Computed values

LiZr₅ [P4/mmm, No. 123] | HISS | wavenumber of the lowest-lying optical phonon at the Brillouin zone centre (negative if imaginary): 54.86 cm-1
MoRe₂Ti [Fm3̄m, No. 225] | optB88-vdW | atomic volume: 15.3 Å³ per atom